Simulation summary

According to PBEsol ΔSCF on r2SCAN+rVV10 geometries, a B atom (bonded to 3 H, and to O of the surface) of intact adsorbed BH3 on SiO2(101) (α-cristobalite, OSiMe3: 2.4 nm⁻², OH: 2.4 nm⁻²) (coverage 0.61 per nm²) (remark: its lab check passed, but had no case like this; one of several forms of this termination; at best metastable, as a reacted form is lower) has a B 1s core-level binding energy (CLBE, from the surface's pre-adsorption vacuum level, aligned to one measured peak) of 194.17 eV.
According to PBEsol ΔSCF on r2SCAN+rVV10 geometries, a B atom (bonded to 3 F, and to N of the surface) of intact adsorbed BF3 on clean GaN(10-10) slab (coverage 1.01 per nm²) (remark: its lab check passed, but had no case like this; partly dissociated, with a bond stretched by over 18%) has a B 1s core-level binding energy (CLBE, from the surface's pre-adsorption vacuum level, aligned to one measured peak) of 198.25 eV.